First-principles data

orthorhombic calcium diselenite (CaSe2O5) (Pbca, orthorhombic) by DFT-HSE06 → theoretical band gap 5.11 eV